Calculated properties

At the r2SCAN level, tetragonal Ba₂InO₃Br (space group #129) shows an rms vibrational amplitude of barium along a single axis at T = 0 K of 0.038 Å, an rms vibrational amplitude of indium along a single axis at T = 0 K of 0.033 Å, an rms vibrational amplitude of oxygen along a single axis at T = 0 K of 0.068 Å and an rms vibrational amplitude of bromine along a single axis at T = 0 K of 0.048 Å. At the r2SCAN level, ErAuPb (space group F-43m) shows an rms vibrational amplitude of erbium along a single axis at T = 0 K of 0.034 Å, an rms vibrational amplitude of gold along a single axis at T = 0 K of 0.033 Å and an rms vibrational amplitude of lead along a single axis at T = 0 K of 0.032 Å. According to r2SCAN, orthorhombic TaCo₂B₄ (space group #71) has an rms vibrational amplitude of tantalum along a single axis at T = 0 K of 0.024 Å, an rms vibrational amplitude of cobalt along a single axis at T = 0 K of 0.036 Å and an rms vibrational amplitude of boron along a single axis at T = 0 K of 0.053 Å. According to r2SCAN+rVV10, rhombohedral BiSb₃Te₆ (space group #166) has an rms vibrational amplitude of bismuth along a single axis at T = 0 K of 0.039 Å, an rms vibrational amplitude of antimony along a single axis at T = 0 K of 0.045 Å and an rms vibrational amplitude of tellurium along a single axis at T = 0 K of 0.042 Å. According to r2SCAN+rVV10, rhombohedral ordered Mg₀.₂Cd₀.₈S (space group #160) has an rms vibrational amplitude of magnesium along a single axis at T = 0 K of 0.061 Å, an rms vibrational amplitude of cadmium along a single axis at T = 0 K of 0.047 Å and an rms vibrational amplitude of sulfur along a single axis at T = 0 K of 0.054 Å. According to r2SCAN+rVV10, tetragonal ordered InSb₀.₅P₀.₅ (space group #122) has an rms vibrational amplitude of indium along a single axis at T = 0 K of 0.042 Å, an rms vibrational amplitude of antimony along a single axis at T = 0 K of 0.040 Å and an rms vibrational amplitude of phosphorus along a single axis at T = 0 K of 0.050 Å. At the r2SCAN+U level, tapiolite-(Mn) (manganese tantalate) shows an rms vibrational amplitude of manganese along a single axis at T = 0 K of 0.043 Å, an rms vibrational amplitude of tantalum along a single axis at T = 0 K of 0.029 Å and an rms vibrational amplitude of oxygen along a single axis at T = 0 K of 0.055 Å. At the r2SCAN level, perovskite SrHfS3 (space group Pnma) shows an rms vibrational amplitude of strontium along a single axis at T = 0 K of 0.046 Å, an rms vibrational amplitude of hafnium along a single axis at T = 0 K of 0.033 Å and an rms vibrational amplitude of sulfur along a single axis at T = 0 K of 0.053 Å. At the r2SCAN+rVV10 level, tetragonal AgAl₅Se₈ (space group #111) shows an rms vibrational amplitude of silver along a single axis at T = 0 K of 0.053 Å, an rms vibrational amplitude of aluminum along a single axis at T = 0 K of 0.053 Å and an rms vibrational amplitude of selenium along a single axis at T = 0 K of 0.044 Å. At the r2SCAN+rVV10 level, NiPt2Se6 (space group C2/m) shows an rms vibrational amplitude of nickel along a single axis at T = 0 K of 0.040 Å, an rms vibrational amplitude of platinum along a single axis at T = 0 K of 0.029 Å and an rms vibrational amplitude of selenium along a single axis at T = 0 K of 0.040 Å. At the r2SCAN level, cubic NbNiIn (space group #216) shows an rms vibrational amplitude of niobium along a single axis at T = 0 K of 0.034 Å, an rms vibrational amplitude of nickel along a single axis at T = 0 K of 0.039 Å and an rms vibrational amplitude of indium along a single axis at T = 0 K of 0.034 Å. At the r2SCAN level, hexagonal NbMnGe (space group #189) shows an rms vibrational amplitude of niobium along a single axis at T = 0 K of 0.034 Å, an rms vibrational amplitude of manganese along a single axis at T = 0 K of 0.041 Å and an rms vibrational amplitude of germanium along a single axis at T = 0 K of 0.037 Å.